First-principles data

Compound & Symmetry & System & experiment & Method & Remark & Result \\
\hline
BiAlO3 & Cm & - & - & an optimally tuned hybrid with spin-orbit coupling & - & calculated band gap 3.10 eV \\
BaOsO3 & Pm-3m & - & - & r²SCAN & - & volume 13.1 Å³/atom \\
CoNiCu & P-3m1 & - & - & GGA-PBEsol & - & density 9.41 g/cm³; energy above competing phases 23 meV/atom; states at Fermi level 0.88 per eV per atom \\
Rb2Ti2C9S4 & P-3m1 & - & - & r²SCAN & - & volume 18.6 Å³/atom \\
Mn3Ni14Be8Si3 & P4/nmm & - & - & r²SCAN & - & density 6.86 g/cm³; energy above competing phases 38 meV/atom; cohesive energy 4.70 eV/atom; states at Fermi level 0.48 per eV per atom \\
NaTaWN4 & P-1 & - & - & r2SCAN+rVV10 & - & net magnetic moment 0.00 μB/atom \\
Bi2ZnO6(213) slab & P42/mnm & - & - & r²SCAN & - & surface energy 0.94 J/m2 \\
K5Ti6Te12 & Pm & (131) surface & - & r2SCAN+rVV10 & - & surface energy 0.35 J/m2 \\
Sc2Ti2O7 & C2/m & - & - & G0W0 from r2SCAN & - & least direct gap by G0W0 from r2SCAN 6.18 eV; excess of the least direct gap over the band gap by G0W0 from r2SCAN 0.14 eV \\
NiBe3 & Pm-3m & - & - & r²SCAN & - & calculated band gap 0.00 eV \\
Be3CrN4 & Pmn21 & - & - & HSE & - & calculated least direct gap 3.15 eV \\
CrSnF7 & P4/mbm & - & - & r2SCAN+U+rVV10 & - & largest atomic moment 2.32 μB; magnetisation 0.00 T; lead of parallel spins over the best other order -35 meV per magnetic atom \\
LiTi2Fe2Rh4Sn3 & I4/mmm & - & - & r²SCAN & - & density 9.16 g/cm³; energy above competing phases 74 meV/atom; cohesive energy 4.83 eV/atom; states at Fermi level 0.32 per eV per atom \\
WSe5 & P-1 & - & - & r2SCAN+rVV10 & - & calculated least direct gap 1.43 eV \\
Nb3Al & P42/n & - & Nb3Al (A15, Pm-3n): density 7.3 g/cm³ & r²SCAN & - & density 7.10 g/cm³; energy above competing phases 172 meV/atom; cohesive energy 5.81 eV/atom; states at Fermi level 0.85 per eV per atom \\
c-BAs(211) slab & - & - & - & r²SCAN & may be polar & surface energy 1.91 J/m2 \\
Ta2NbO8 & P-1 & - & - & r²SCAN & - & change of volume with Li down to 0.05 V 67 % \\
BaPbCr2O5 & P4/mmm & - & - & r2SCAN+U & - & volume 13.7 Å³/atom \\
HgZn4Se5 & P21 & (10-3) surface & - & r2SCAN+rVV10 & - & surface energy 0.45 J/m2 \\
Fe3Co3N2 & P321 & - & - & r²SCAN & - & volume 10.1 Å³/atom \\
LaTcO2N & Pnma & - & - & HSE & - & formation energy -1.91 eV/atom \\
Cu3Mn2SbO6 & C2/m & - & - & r2SCAN+U & - & bulk modulus 126 GPa \\
MgNi7Co2O8(BO3)2 & P2/m & - & - & HSE & - & volume 9.3 Å³/atom \\
Na2SrSnSe4 & I-42m & - & - & r2SCAN+rVV10 & - & formation energy -1.26 eV/atom \\
Na2MgSc2Te5 & C2/m & - & - & r2SCAN+rVV10 & - & net magnetic moment 0.00 μB/atom \\
Lu2NiGeF2 & P3m1 & - & - & HSE & - & volume 16.8 Å³/atom \\
MnOs2O6 & P42/mnm & - & - & HSE & the magnetic order is undecided & net magnetic moment 0.06 μB/atom \\
NiWSiO6 & P1 & - & - & r2SCAN+U & - & density 5.72 g/cm³; energy above competing phases 35 meV/atom \\
YBi2SbTe6 & Pm & - & - & r2SCAN+rVV10 & - & formation energy -0.57 eV/atom \\
Nb4P3N & P63/mmc & - & - & r2SCAN+rVV10, harmonic & - & lowest optical phonon at Γ (negative if imaginary) by r2SCAN 67 cm⁻¹; highest phonon at Γ without the LO shift by r2SCAN 532 cm⁻¹; lowest phonon among the waves that double the cell (negative if imaginary) by r2SCAN 35 cm⁻¹; most imaginary phonon (negative, or 0 if there is none) by r2SCAN 0 cm⁻¹; top of the phonon spectrum by r2SCAN 543 cm⁻¹; mean phonon frequency by r2SCAN 284 cm⁻¹ \\
YNi2 & Cmcm & - & - & r²SCAN & - & bulk modulus 119 GPa \\
BaCa2MnPHF4 & R-3m & - & - & r²SCAN & - & largest atomic moment 3.89 μB; magnetisation 0.00 T; lead of parallel spins over the best other order -388 meV per magnetic atom \\